Simulation summary

## Sc2AlN3(001) surface (space group #71), 18.3 Å film
DFT-PBEsol results
average nearest-neighbor distance ⟨d_NN⟩: 2.096 Å
film thickness (nucleus to nucleus): 16.57 Å
smallest interatomic separation: 1.970 Å

## antifluorite lithium telluride(111) surface, 11.3 Å film
vdW-DF-cx results
ionization potential: 4.54 eV

## trigonal selenium
r2SCAN+D3(BJ) results
remark: doubtful
lattice constant a: 4.318 Å
experimental value: a = 4.364, c = 4.959 Å (hexagonal, 299 K, X-ray diffraction)

## InAlNSb (space group R3m), Se substituting for Sb, 1 in 7
DFT-r2SCAN results
substitution energy: -1.77 eV

## lacunar spinel GaTa4Se8(001) surface, 10.3 Å film
DFT-r2SCAN results
N(E) within ~0.2 eV of E_F: 0.352 states/eV per atom

## Ag2Ga2TeSe3 (space group #42), point defect Pb_{Ga}, 1 in 8
DFT-r2SCAN results
lattice constant a: 8.188 Å
lattice constant b: 8.210 Å
length of lattice vector c: 12.74 Å
avg. dopant–NN distance (4 neighbors): 2.973 Å
change in average atomic volume: 2.189 %

## MgZnSSe(11-20) surface (space group #156), 6.1 Å film
SCAN results
remark: doubtful: it includes the strain energy of another functional's geometry
surface energy: 0.54 J m-2

## TiMoSeTe3 (space group P3m1), P substituting for Te (site 1 of 3), 1 in 12
rev-vdW-DF2 results
lattice constant a: 3.504 Å
length of lattice vector c: 13.74 Å
avg. dopant–NN distance (3 neighbors): 2.400 Å
change in average atomic volume: -1.576 %